First-principles data

crystal; case; functional; remark; result
the aqueous oxidation of the Si-Si bond of Si(OH)F-Si on an edge of a ten-atom cage cut from silicon and capped with H, as on a (100) face (a cluster model of silicon) by H2O2 with NH3; 3 further explicit waters, etchant at 1 mol/L, its parts already together, multistep oxidation; ωB97M-V/SMD//B3LYP-D4; this method missed its lab check; "electronic energy change on forming the reactant complex from the isolated reactants -63.6 kJ mol⁻¹; electronic energy ΔE of transition state 1 (hydrogen transfer and Si–O bond formation) referenced to the free reactants -24.9 kJ mol⁻¹; electronic energy change on forming the intermediate adduct from the isolated reactants -78.4 kJ mol⁻¹; electronic energy of the second transition state relative to the separated reactants, Si-O forms, Si-Si breaks, O-O breaks and H transfer -49.8 kJ mol⁻¹; electronic energy ΔE of the product complex referenced to the free reactants -583.0 kJ mol⁻¹"
aqueous-phase scission of the tin–oxygen bond in Sn(OH)₃-OSn(OH)₃ (a molecular model for SnO₂) by H₃PO₄; with 6 extra explicit water molecules and 1 M etchant, route where the new group first attaches to the metal; ωB97M-V/SMD//B3LYP-D4; "this method missed its lab check; includes the metal's uptake of water; the metal may hold too few waters; forms with a further bridge, which can be much lower, were left out"; "electronic energy change on forming the reactant complex from the isolated reactants -225.4 kJ mol⁻¹; electronic energy of the Sn–O bond-forming first transition state with respect to the separated reactants -173.7 kJ mol⁻¹; electronic energy of the pre-cleavage intermediate bearing a new non-water ligand on the metal, referenced to the free reactants -237.1 kJ mol⁻¹; electronic energy of the second transition state relative to the separated reactants (Sn-O forms and Sn-O breaks) -160.8 kJ/mol; electronic energy ΔE of the product complex referenced to the free reactants -196.8 kJ mol⁻¹"
OH⁻ attack on a Ge(SiH₃)(OH)₂-SiH₃ cluster representing SiGe with Ge–Si bond rupture in aqueous medium; +1 explicit H2O, [etchant] = 1 M, associative route; ωB97M-V/SMD//B3LYP-D4; "this method missed its lab check; with so few waters the separated reactants lie too high, so the etchant seems too reactive"; "electronic energy change on forming the reactant complex from the isolated reactants -55.9 kJ mol⁻¹; electronic energy ΔE of transition state 1 (hydrogen transfer and Ge–O bond formation) referenced to the free reactants -37.0 kJ mol⁻¹; ΔE_elec of the first intermediate (adduct) vs. separated reactants -54.2 kJ mol⁻¹; electronic energy of the second transition state (Ge–Si bond breaking) with respect to the isolated reactants -1.9 kJ mol⁻¹; ΔE_el(separated reactants → IM2, bond broken and new group on the central atom) -13.6 kJ mol⁻¹; electronic energy of the third transition state (hydrogen transfer) with respect to the separated reactants 16.4 kJ mol⁻¹"
H₃PO₄-assisted aqueous hydrolysis of the Si-O bond in Si(OH)₂-O of the strained-SiO₂ ring model Si(OH)₂O(SiH₂O)₂; plus 3 explicit H2O, etchant conc. 1 M, proceeding associatively; ωB97M-V/SMD//B3LYP-D4; this method missed its lab check; "electronic energy change on forming the reactant complex from the isolated reactants -46.7 kJ mol⁻¹; ΔE_elec of the first intermediate (adduct) vs. separated reactants -20.4 kJ mol⁻¹"
OH⁻ attack on a Zr(OH)₃-OZr(OH)₃ cluster representing ZrO₂ with Zr–O bond rupture in aqueous medium; 4 additional explicit water molecules, 1 M etchant, hydrolysis; ωB97M-V/SMD//B3LYP-D4; "this method missed its lab check; includes the metal's uptake of water; the metal may hold too few waters; forms with a further bridge, which can be much lower, were left out"; "electronic energy change on forming the reactant complex from the isolated reactants -206.8 kJ mol⁻¹; relative electronic energy of the Zr–O cleavage transition state (separated reactants as zero) -157.8 kJ mol⁻¹; electronic energy ΔE of the product complex referenced to the free reactants -180.6 kJ mol⁻¹"
aqueous-phase scission of the Si-O linkage by H₂PO₄⁻ in the Si(CH₃)₂(OH)-OSi(OH)₃ cluster representing an organosilicate low-κ dielectric; plus 3 explicit H2O, etchant conc. 1 M, proceeding associatively; ωB97M-V/SMD//B3LYP-D4; this method missed its lab check; "electronic energy change on forming the reactant complex from the isolated reactants -75.1 kJ mol⁻¹; electronic energy ΔE of transition state 1 (hydrogen transfer and Si–O bond formation) referenced to the free reactants 16.6 kJ mol⁻¹; ΔE_elec of the first intermediate (adduct) vs. separated reactants 12.4 kJ mol⁻¹; ΔE_elec of the H-transfer transition state TS2 vs. separated reactants 30.0 kJ mol⁻¹; ΔE_elec of INT2 (adduct) vs. separated reactants -2.1 kJ mol⁻¹; electronic energy of transition state 3, in which Si-O breaks and 2 H are transferred, measured from the separated reactants 27.3 kJ mol⁻¹"
the aqueous cleavage of the Sc-O bond of Sc(OH)2(H2O)-OSi(OH)3 (a cluster model of a silicate of Sc) by water; 3 further explicit waters, in pure water, hydrolysis; ωB97M-V/SMD//B3LYP-D4; "this method missed its lab check; includes the metal's uptake of water; the metal may hold too few waters; forms with a further bridge, which can be much lower, were left out"; "electronic energy change on forming the reactant complex from the isolated reactants -113.2 kJ mol⁻¹; relative electronic energy of the Sc–O cleavage transition state (separated reactants as zero) -65.9 kJ mol⁻¹; electronic energy ΔE of the product complex referenced to the free reactants -92.9 kJ mol⁻¹"
the aqueous cleavage of the Hf-N bond of HfF3-NHHf(OH)3 (a cluster model of the oxidised surface of a nitride of Hf) by water; 3 further explicit waters, in pure water, hydrolysis; ωB97M-V/SMD//B3LYP-D4; "this method missed its lab check; includes the metal's uptake of water; the metal may hold too few waters; forms with a further bridge, which can be much lower, were left out"; "electronic energy change on forming the reactant complex from the isolated reactants -274.6 kJ mol⁻¹; relative electronic energy of the Hf–N cleavage transition state (separated reactants as zero) -202.3 kJ mol⁻¹; electronic energy ΔE of the product complex referenced to the free reactants -301.0 kJ mol⁻¹"
the aqueous cleavage of the Ge-Si bond of GeH2F-SiH3 (a cluster model of SiGe) by F⁻; 3 further explicit waters, etchant at 1 mol/L, direct path with no adduct; ωB97M-V/SMD//B3LYP-D4; this method missed its lab check; "electronic energy change on forming the reactant complex from the isolated reactants -26.1 kJ mol⁻¹; electronic energy of the first transition state relative to the separated reactants (Ge-F forms, Ge-O forms and Ge-Si breaks) 92.8 kJ/mol; electronic energy of the reaction intermediate (bond broken, new group bound to the centre) relative to the isolated reactants 69.8 kJ mol⁻¹; ΔE_elec of the H-transfer transition state TS2 vs. separated reactants 81.2 kJ mol⁻¹; electronic energy ΔE of the product complex referenced to the free reactants -69.7 kJ mol⁻¹"
the aqueous cleavage of the In-O bond of InF2(H2O)-OIn(OH)2(H2O) (a cluster model of In2O3) by H2O2 (keeping its O-O bond); 3 further explicit waters, etchant at 1 mol/L, a path on which the metal first binds the new group; ωB97M-V/SMD//B3LYP-D4; "this method missed its lab check; includes the metal's uptake of water; the metal may hold too few waters; forms with a further bridge, which can be much lower, were left out"; "electronic energy change on forming the reactant complex from the isolated reactants -150.5 kJ mol⁻¹; electronic energy of the In–O bond-forming first transition state with respect to the separated reactants -120.0 kJ mol⁻¹; E_el(INT1, bond intact, new non-water group on the metal) − E_el(separated reactants) -143.3 kJ mol⁻¹; ΔE_elec of the H-transfer transition state TS2 vs. separated reactants -126.6 kJ mol⁻¹; ΔE_el of INT2 vs. separated reactants (scissile bond intact, new non-aqua ligand on the metal) -142.0 kJ mol⁻¹; electronic energy ΔE of the product complex referenced to the free reactants -120.4 kJ mol⁻¹"
oxidation of the Ge–Ge bond in the germanium cluster model GeH(OH)₂–GeH₃ by ClO⁻ in aqueous solution; 3 extra explicit H2O, [etchant] = 1 M, multistep oxidation pathway; ωB97M-V/SMD//B3LYP-D4; this method missed its lab check; "electronic energy change on forming the reactant complex from the isolated reactants -49.7 kJ mol⁻¹; electronic energy change on forming the intermediate adduct from the isolated reactants -42.9 kJ mol⁻¹; electronic energy of the second transition state relative to the separated reactants (Ge-O forms, Ge-Ge breaks and O-Cl breaks) 11.8 kJ/mol; electronic energy ΔE of the product complex referenced to the free reactants -426.5 kJ mol⁻¹"
the aqueous cleavage of the Si-O bond of SiF3-OTi(OH)3 (a cluster model of a silicate of Ti) by water (helped by H3PO4); 3 further explicit waters, etchant at 1 mol/L, associative path; ωB97M-V/SMD//B3LYP-D4; "this method missed its lab check; includes the metal's uptake of water; the metal may hold too few waters; forms with a further bridge, which can be much lower, were left out"; "electronic energy change on forming the reactant complex from the isolated reactants -95.0 kJ mol⁻¹; electronic energy of the Si–O bond-forming first transition state with respect to the separated reactants -78.3 kJ mol⁻¹; ΔE_elec of the first intermediate (adduct) vs. separated reactants -88.8 kJ mol⁻¹; ΔE_elec of the H-transfer transition state TS2 vs. separated reactants -77.5 kJ mol⁻¹; ΔE_elec of INT2 (adduct) vs. separated reactants -102.9 kJ mol⁻¹; E_el(TS3, Si–O forming) − E_el(separated reactants) -70.8 kJ mol⁻¹"
the aqueous cleavage of the Si-N bond of SiF3-NHSi(CH3)3 (a cluster model of SiCN) by water; 3 further explicit waters, in pure water, associative path; ωB97M-V/SMD//B3LYP-D4; this method missed its lab check; "electronic energy change on forming the reactant complex from the isolated reactants -24.6 kJ mol⁻¹; electronic energy of the Si–O bond-forming first transition state with respect to the separated reactants -28.7 kJ mol⁻¹; ΔE_elec of the first intermediate (adduct) vs. separated reactants -37.4 kJ mol⁻¹; ΔE_elec of the H-transfer transition state TS2 vs. separated reactants -25.3 kJ mol⁻¹; ΔE_elec of INT2 (adduct) vs. separated reactants -38.1 kJ mol⁻¹; electronic energy of the third transition state (hydrogen transfer) with respect to the separated reactants -37.6 kJ mol⁻¹"
the aqueous cleavage of the Si-O bond of SiH3-OH by water (helped by H3PO4); 3 further explicit waters, etchant at 1 mol/L, associative path; ωB97M-V/SMD//B3LYP-D4; this method missed its lab check; "electronic energy change on forming the reactant complex from the isolated reactants -33.0 kJ mol⁻¹; electronic energy ΔE of transition state 1 (hydrogen transfer and Si–O bond formation) referenced to the free reactants 4.2 kJ mol⁻¹; electronic energy change on forming the intermediate adduct from the isolated reactants 1.3 kJ mol⁻¹; ΔE(TS2, Si–O cleavage + H transfer) vs. separated reactants 3.1 kJ mol⁻¹; electronic energy ΔE of the product complex referenced to the free reactants -28.5 kJ mol⁻¹"
SiGe oxide etching by HF₂⁻(aq) (cluster Ge(OH)₃-OSiH₃, Ge-O bond broken); plus 2 explicit H2O, etchant conc. 1 M, proceeding associatively; ωB97M-V/SMD//B3LYP-D4; this method missed its lab check; "electronic energy change on forming the reactant complex from the isolated reactants -53.3 kJ mol⁻¹; electronic energy of the Ge–F bond-forming first transition state with respect to the separated reactants -45.9 kJ mol⁻¹; electronic energy change on forming the intermediate adduct from the isolated reactants -59.5 kJ mol⁻¹; ΔE(TS2, Ge–O cleavage + H transfer) vs. separated reactants -31.9 kJ mol⁻¹; electronic energy ΔE of the product complex referenced to the free reactants -84.1 kJ mol⁻¹"
aqueous cleavage of the Si-C bond of Si(OH)2-CH2 in the ring Si(OH)2CH2(SiH2CH2) (a cluster model of SiC or SiCO) by F⁻; plus 3 explicit H2O, etchant conc. 1 M, proceeding associatively; ωB97M-V/SMD//B3LYP-D4; this method missed its lab check; "electronic energy change on forming the reactant complex from the isolated reactants -57.7 kJ mol⁻¹; electronic energy of the Si–F bond-forming first transition state with respect to the separated reactants -23.5 kJ mol⁻¹; electronic energy change on forming the intermediate adduct from the isolated reactants -40.1 kJ mol⁻¹; ΔE(TS2, Si–C cleavage + H transfer) vs. separated reactants -9.3 kJ mol⁻¹; electronic energy ΔE of the product complex referenced to the free reactants -203.4 kJ mol⁻¹"